- La3Co2In4 in P3, Zn substitutional on In (Zn_{In}) (next to 3 In and 6 La), 1 in 12: PBEsol density of states within about 0.4 eV of the Fermi level 0.835 states/eV per atom